With HSE06, we obtain for Na2MgGeO4 (C2221) a calculated direct gap Eg^dir of 5.00 eV, a ρ_calc of 3.13 g cm⁻³ and an energy above the lowest-energy combination of other phases of 7 meV atom⁻¹.

Calculations on the (110) surface of Ca2TiO4 (I4/mmm) with r2SCAN+rVV10 yield a surface energy of 1.12 J m-2.